When MoWTi2S2Se6 (Pmm2) (-2% (010) biaxial strain) is calculated with vdW-DF-cx, the density of states within about 0.4 eV of the Fermi energy is 0.563 states/eV per atom.
We ran SG4 on Rb2SeBr4 (I4/mmm) and found that its lowest optical-branch frequency at the BZ center (negative for an imaginary mode) is 28.27 1/cm, its average high-frequency dielectric constant is 3.253, its zero-frequency electronic refractive index (directional average) is 1.804 and its ne − no is -0.369.